Crystal	Symmetry	System	Theory	Mean distance from Ga to its 4 nearest neighbours [Å]	Mean distance from Al to its 4 nearest neighbours [Å]
monoclinic AgCuAlGaSe<sub>2</sub>Te<sub>2</sub>	P2	2/2 superlattice	DFT-HSE06	2.539	2.519